{"formula": "MoSnSe4", "sg": "P3m1, #156", "xc": "rev-vdW-DF2", "cell volume per atom [A^3/atom]": 23.4}